[DFT (r2SCAN)] Cs3SrHg2F9 [P-3m1]: calculated least direct gap with spin-orbit coupling = 2.63 eV
[r²SCAN+rVV10] orthorhombic ordered NaMg0.5Zn0.5Sb [Ibam, orthorhombic]: calculated least direct gap with spin-orbit coupling = 0.71 eV
[r²SCAN+rVV10] triclinic SrPtH2Cl8 [P-1, triclinic]: calculated least direct gap with spin-orbit coupling = 2.12 eV
[r²SCAN+rVV10] trigonal CaPbCdBr6 [P-31c, trigonal]: calculated least direct gap with spin-orbit coupling = 2.93 eV
[r²SCAN+rVV10] TlAcTe2 [R-3m]: calculated least direct gap with spin-orbit coupling = 1.80 eV
[DFT (r2SCAN)] monoclinic NaTlMg2Cl8 [P2/m, monoclinic]: calculated least direct gap with spin-orbit coupling = 2.22 eV
[r²SCAN+rVV10] monoclinic Cs2SnS2 [P21/c, monoclinic]: calculated least direct gap with spin-orbit coupling = 1.85 eV
[r²SCAN+rVV10] monoclinic Bi3Se2S2Cl [C2/m, monoclinic]: calculated least direct gap with spin-orbit coupling = 0.43 eV
[DFT (r2SCAN)] Ca6Pb2NH [Fm-3m]: calculated least direct gap with spin-orbit coupling = 0.53 eV
[r²SCAN+rVV10] triclinic K2AgSbCl6 [P-1, triclinic]: calculated least direct gap with spin-orbit coupling = 2.67 eV
[DFT (r2SCAN)] TiCoBi [F-43m]: calculated least direct gap with spin-orbit coupling = 1.69 eV
[DFT (r2SCAN)] Na2Ra2UO2S4 [P-1]: calculated least direct gap with spin-orbit coupling = 1.36 eV
[DFT (r2SCAN)] monoclinic Y3BiS6 [P21/m, monoclinic]: calculated least direct gap with spin-orbit coupling = 1.67 eV
[DFT (r2SCAN)] Li3Bi2ScS6 [C2/m]: calculated least direct gap with spin-orbit coupling = 1.88 eV
[r²SCAN+rVV10] orthorhombic CsZnAuS2 [Cmme, orthorhombic]: calculated least direct gap with spin-orbit coupling = 1.96 eV
[r²SCAN+rVV10] hexagonal La3MgAlTe7 [P63, hexagonal]: calculated least direct gap with spin-orbit coupling = 1.63 eV
[r²SCAN+rVV10] trigonal RbHgTaBr6 [P-31c, trigonal]: calculated least direct gap with spin-orbit coupling = 1.00 eV
[r²SCAN+rVV10] triclinic Rb2I2Br5 [P1, triclinic]: calculated least direct gap with spin-orbit coupling = 1.54 eV
[r²SCAN+rVV10] monoclinic YIn5I8 [C2, monoclinic]: calculated least direct gap with spin-orbit coupling = 2.23 eV
[DFT (r2SCAN)] rhombohedral K2Sn(SO4)2 [R-3m, rhombohedral]: calculated least direct gap with spin-orbit coupling = 4.54 eV
[r²SCAN+rVV10] monoclinic K2Pb2US6 [C2/m, monoclinic]: calculated least direct gap with spin-orbit coupling = 0.85 eV
[DFT (r2SCAN)] monoclinic AuAsOSe [P21, monoclinic]: calculated least direct gap with spin-orbit coupling = 1.99 eV
[DFT (r2SCAN)] tetragonal Al2WO6 [P42/mnm, tetragonal]: calculated least direct gap with spin-orbit coupling = 2.00 eV
[r²SCAN+rVV10] triclinic PdH2I4 [P-1, triclinic]: calculated least direct gap with spin-orbit coupling = 1.16 eV
[DFT (r2SCAN)] monoclinic Y2TeO6 [P21/c, monoclinic]: calculated least direct gap with spin-orbit coupling = 4.34 eV
[r²SCAN+rVV10] monoclinic KCd2SbBr8 [P2/m, monoclinic]: calculated least direct gap with spin-orbit coupling = 2.11 eV
[r²SCAN+rVV10] orthorhombic NaCuThTe3 [Cmcm, orthorhombic]: calculated least direct gap with spin-orbit coupling = 1.15 eV
[DFT (r2SCAN)] trigonal Rb2HfF6 [P-3m1, trigonal]: calculated least direct gap with spin-orbit coupling = 8.17 eV
[r²SCAN+rVV10] rhombohedral C18H48GeSi3Sn [R3, rhombohedral]: calculated least direct gap with spin-orbit coupling = 4.72 eV
[DFT (r2SCAN)] rhombohedral CaTiSb(PO4)3 [R3c, rhombohedral]: calculated least direct gap with spin-orbit coupling = 2.59 eV
[r²SCAN+rVV10] orthorhombic K2Te3 [Pnma, orthorhombic]: calculated least direct gap with spin-orbit coupling = 0.97 eV
[DFT (r2SCAN)] CuScSnS3 [P21/m]: calculated least direct gap with spin-orbit coupling = 1.06 eV